Simulation summary

According to PBEsol on r2SCAN+rVV10 geometries, BaZrO$_{3}$ (perovskite) ((001) film at +2% biaxial strain, space group Fmmm, pseudocubic axes a ≤ b) (remark: this method missed its lab check) has an optical permittivity along a of 4.94, an optical permittivity along b of 4.92 and an optical permittivity along c of 4.96.
According to PBEsol on r2SCAN+rVV10 geometries, perovskite-phase SrTiO$_{3}$ with Hf occupying 1 of the Ti sites in 8 formula units (stress-free, space group R3, pseudocubic axes a ≤ b ≤ c) (remark: this method missed its lab check) has an optical permittivity along a of 5.81, an optical permittivity along b of 5.81 and an optical permittivity along c of 5.81.
According to DFT (LDA), rutile TiO2 with 1 Si for Ti in 8 formula units ((110) film clamped to the lattice of SnO2, space group P1, the ideal rutile cell's axes a ≤ b) (remark: the same calculation in PBEsol on the r2SCAN+rVV10 structure missed its lab check; for one orientation of the dopants) has an optical permittivity along a of 6.01, an optical permittivity along b of 5.93 and an optical permittivity along c of 6.44.
According to DFT-PBEsol, perovskite-type SrTiO$_{3}$ in which lanthanum replaces 1 of the strontium atoms and aluminum replaces 1 of the titanium atoms in 8 formula units (one SQS realization, zero-stress geometry, s.g. P1, a ≤ b ≤ c in pseudocubic notation) (remark: the same calculation in PBEsol on the r2SCAN+rVV10 structure missed its lab check) has an optical permittivity along a of 5.93, an optical permittivity along b of 5.97 and an optical permittivity along c of 5.98.
According to DFT (LDA), perovskite-phase BaZrO$_{3}$ with Ca occupying 6 of the Ba sites in 8 formula units (single SQS, zero stress, space group P42mc, pseudocubic axes a ≤ b ≤ c) (remark: the same calculation in PBEsol on the r2SCAN+rVV10 structure missed its lab check) has an optical permittivity along a of 4.79, an optical permittivity along b of 4.74 and an optical permittivity along c of 4.74.
According to DFT (LDA), BaTiO$_{3}$ (perovskite) ((001)-oriented film under -2% biaxial strain, space group P4mm, pseudocubic setting with a ≤ b) (remark: the same calculation in PBEsol on the r2SCAN+rVV10 structure missed its lab check) has an optical permittivity along a of 6.46, an optical permittivity along b of 6.46 and an optical permittivity along c of 5.65.
At the PBEsol on r2SCAN+rVV10 geometries level, the Ruddlesden-Popper phase Ca$_{3}$Hf$_{2}$O$_{7}$ ((001) film at +2% biaxial strain, space group Cmc21, the ideal Ruddlesden-Popper cell's axes a ≤ b) (remark: this method missed its lab check) shows an optical permittivity along a of 4.22, an optical permittivity along b of 4.22 and an optical permittivity along c of 4.11.
At the DFT-PBEsol level, rutile TiO2 ((110) film clamped to the lattice of MoO2, space group Imma, the ideal rutile cell's axes a ≤ b) (remark: the same calculation in PBEsol on the r2SCAN+rVV10 structure missed its lab check) shows an optical permittivity along a of 6.37, an optical permittivity along b of 6.37 and an optical permittivity along c of 8.18.
According to DFT-PBEsol, rutile-phase TiO$_{2}$ containing 2 Al in place of Ti and 2 Cl in place of O per 8 formula units (most stable configuration found, cell and ions fully relaxed, Cm symmetry, ideal rutile axes (a ≤ b)) (remark: the same calculation in PBEsol on the r2SCAN+rVV10 structure missed its lab check) has an optical permittivity along a of 5.26, an optical permittivity along b of 5.26 and an optical permittivity along c of 6.45.
At the DFT (LDA) level, perovskite-phase SrZrO$_{3}$ with Ca occupying 4 of the Sr sites in 8 formula units (single SQS cell, stress σ = 0, SG Pm, pseudocubic setting with a ≤ b ≤ c) (remark: the same calculation in PBEsol on the r2SCAN+rVV10 structure missed its lab check) shows an optical permittivity along a of 4.64, an optical permittivity along b of 4.68 and an optical permittivity along c of 4.72.
At the DFT (LDA) level, rutile-type TiO$_{2}$ with 1 substitutional Al on the Ti sublattice and 1 interstitial H per 8-formula-unit cell ((101) epilayer commensurately strained on RuO$_{2}$, most stable atomic arrangement identified, sp. gr. P1, crystallographic axes of ideal rutile) (remark: the same calculation in PBEsol on the r2SCAN+rVV10 structure missed its lab check; for one orientation of the dopants) shows an optical permittivity along a of 6.80, an optical permittivity along b of 6.51 and an optical permittivity along c of 7.61.
At the PBEsol on r2SCAN+rVV10 geometries level, TiO$_{2}$:Si (rutile, 1 Si_Ti in 8 f.u.) (Cm phase, epitaxially strained in the (110) plane to match IrO$_{2}$, ideal rutile parent axes ordered a ≤ b) (remark: this method missed its lab check; for one orientation of the dopants) shows an optical permittivity along a of 6.88, an optical permittivity along b of 6.88 and an optical permittivity along c of 6.97.
According to PBEsol on r2SCAN+rVV10 geometries, Be-alloyed rock-salt MgO containing 12 Be in place of Mg per 16 formula units (stress-free I4132 cell, most stable ordering found, pseudocubic frame with a ≤ b ≤ c) (remark: this method missed its lab check; the rock-salt cell is probably only metastable; the structure is a saddle, not a minimum) has an optical permittivity along a of 3.59, an optical permittivity along b of 3.59 and an optical permittivity along c of 3.59.
According to DFT-PBEsol, SrTiO$_{3}$ (perovskite) ((110) film clamped to the lattice of LaNiO3, space group Imm2, pseudocubic axes a ≤ b) (remark: the same calculation in PBEsol on the r2SCAN+rVV10 structure missed its lab check) has an optical permittivity along a of 6.26, an optical permittivity along b of 6.26 and an optical permittivity along c of 6.29.
At the DFT (LDA) level, rutile TiO2 with 1 Si for Ti in 8 formula units ((110) film at 0% biaxial strain, space group C2/m, the ideal rutile cell's axes a ≤ b) (remark: the same calculation in PBEsol on the r2SCAN+rVV10 structure missed its lab check; for one orientation of the dopants) shows an optical permittivity along a of 6.79, an optical permittivity along b of 6.79 and an optical permittivity along c of 8.08.
According to DFT-PBEsol, a (001) superlattice of rutile TiO2 and ZrO2 (3 and 1 cation planes in turn, stress-free, space group Imma, the ideal rutile cell's axes a ≤ b) (remark: the same calculation in PBEsol on the r2SCAN+rVV10 structure missed its lab check) has an optical permittivity along a of 6.26, an optical permittivity along b of 6.26 and an optical permittivity along c of 7.41.
At the r2SCAN+rVV10 level, perovskite SrSnO3 ((001) film at +3% biaxial strain, space group Pnma, pseudocubic axes a ≤ b) (remark: not checked against measurements; from finite fields, so perhaps 2-3% low) shows an optical permittivity along a of 3.83, an optical permittivity along b of 3.83 and an optical permittivity along c of 3.66.
At the DFT-PBEsol level, CaZrO$_{3}$ (perovskite) ((001)-oriented film under +2% biaxial strain, space group P21/m, pseudocubic setting with a ≤ b) (remark: the same calculation in PBEsol on the r2SCAN+rVV10 structure missed its lab check) shows an optical permittivity along a of 4.71, an optical permittivity along b of 4.65 and an optical permittivity along c of 4.69.
According to DFT (LDA), MgO in the B1 (NaCl) phase ((001) epilayer on VN with no strain relaxation, I4/mmm structure, pseudocubic coordinates with a ≤ b) (remark: the same calculation in PBEsol on the r2SCAN+rVV10 structure missed its lab check) has an optical permittivity along a of 3.03, an optical permittivity along b of 3.03 and an optical permittivity along c of 3.14.
According to PBEsol on r2SCAN+rVV10 geometries, rutile TiO2 with 2 Bi for Ti and 1 O vacancy in 8 formula units (lowest arrangement found, stress-free, space group Cm, the ideal rutile cell's axes a ≤ b) (remark: this method missed its lab check) has an optical permittivity along a of 6.13, an optical permittivity along b of 6.13 and an optical permittivity along c of 7.26.
At the DFT-PBEsol level, SrTiO$_{3}$ (perovskite) ((110) film at +1% biaxial strain, space group Cc, pseudocubic axes a ≤ b) (remark: the same calculation in PBEsol on the r2SCAN+rVV10 structure missed its lab check) shows an optical permittivity along a of 6.11, an optical permittivity along b of 6.11 and an optical permittivity along c of 5.85.
According to DFT (LDA), a perovskite superlattice with SrTiO$_{3}$ and BaTiO$_{3}$ layered parallel to the (111) plane (2 and 2 cation planes in turn, stress-free, space group Cm, pseudocubic axes a ≤ b ≤ c) (remark: the same calculation in PBEsol on the r2SCAN+rVV10 structure missed its lab check) has an optical permittivity along a of 6.33, an optical permittivity along b of 6.33 and an optical permittivity along c of 6.29.
According to DFT-PBEsol, anatase TiO$_{2}$:Mg,F (1 Mg replacing Ti, 2 F replacing O, 16-formula-unit cell) (most stable of the configurations tested, unstressed, C2 space group, axes in the ideal anatase setting with a ≤ b) (remark: the same calculation in PBEsol on the r2SCAN+rVV10 structure missed its lab check) has an optical permittivity along a of 6.36, an optical permittivity along b of 6.36 and an optical permittivity along c of 5.74.
At the PBEsol on r2SCAN+rVV10 geometries level, rutile TiO$_{2}$ with 2 Ti replaced by In and 2 by Ta in a supercell of 8 formula units (lowest arrangement found, stress-free, space group Ima2, the ideal rutile cell's axes a ≤ b) (remark: this method missed its lab check) shows an optical permittivity along a of 6.00, an optical permittivity along b of 6.00 and an optical permittivity along c of 6.69.
According to DFT (LDA), PbTiO$_{3}$ (perovskite) (fully relaxed, P4mm, pseudocubic setting, a ≤ b ≤ c) (remark: the same calculation in PBEsol on the r2SCAN+rVV10 structure missed its lab check; functionals give different forms of the perovskite cell) has an optical permittivity along a of 7.66, an optical permittivity along b of 7.66 and an optical permittivity along c of 7.11.
According to DFT-PBEsol, perovskite BaTiO$_{3}$ with 2 substitutional Ta_Ti and 1 V_Ba in 8 formula units (zero-stress geometry with Cm symmetry, lowest-energy atomic arrangement found, axes chosen so that a$_{pc}$ ≤ b$_{pc}$ ≤ c$_{pc}$) (remark: the same calculation in PBEsol on the r2SCAN+rVV10 structure missed its lab check) has an optical permittivity along a of 5.90, an optical permittivity along b of 5.90 and an optical permittivity along c of 5.74.
According to PBEsol on r2SCAN+rVV10 geometries, CaTiO$_{3}$ (perovskite) ((001) film at +3% biaxial strain, space group Pmn21, pseudocubic axes a ≤ b) (remark: this method missed its lab check) has an optical permittivity along a of 5.55, an optical permittivity along b of 5.55 and an optical permittivity along c of 5.97.
According to DFT-PBEsol, the Ruddlesden-Popper phase Sr$_{3}$Ti$_{2}$O$_{7}$ ((001) film clamped to the lattice of SrVO3, space group Ccce, the ideal Ruddlesden-Popper cell's axes a ≤ b) (remark: the same calculation in PBEsol on the r2SCAN+rVV10 structure missed its lab check) has an optical permittivity along a of 5.59, an optical permittivity along b of 5.59 and an optical permittivity along c of 5.21.
According to PBEsol on r2SCAN+rVV10 geometries, perovskite-phase SrTiO$_{3}$ with Ca occupying 4 of the Sr sites in 8 formula units (one quasi-random cell, (001) film clamped to the lattice of LaNiO3, space group Pm, pseudocubic axes a ≤ b) (remark: this method missed its lab check; for one orientation of the dopants) has an optical permittivity along a of 6.16, an optical permittivity along b of 6.20 and an optical permittivity along c of 5.67.
According to PBEsol on r2SCAN+rVV10 geometries, TiO$_{2}$ (rutile) ((100) film strained 25% of the way to the lattice of SnO2, space group Pnn2, the ideal rutile cell's axes) (remark: this method missed its lab check) has an optical permittivity along a of 7.41, an optical permittivity along b of 7.61 and an optical permittivity along c of 8.69.
At the DFT (LDA) level, perovskite-type SrTiO$_{3}$ in which lanthanum replaces 1 of the strontium atoms and aluminum replaces 1 of the titanium atoms in 4 formula units (lowest arrangement found, (001) film clamped to the lattice of SrRuO3, space group P1, pseudocubic axes a ≤ b) (remark: the same calculation in PBEsol on the r2SCAN+rVV10 structure missed its lab check; for one orientation of the dopants) shows an optical permittivity along a of 5.77, an optical permittivity along b of 5.63 and an optical permittivity along c of 5.72.
According to DFT-PBEsol, TiO$_{2}$ (rutile) ((100) film at +1% biaxial strain, space group Pnn2, the ideal rutile cell's axes) (remark: the same calculation in PBEsol on the r2SCAN+rVV10 structure missed its lab check) has an optical permittivity along a of 7.26, an optical permittivity along b of 7.42 and an optical permittivity along c of 8.63.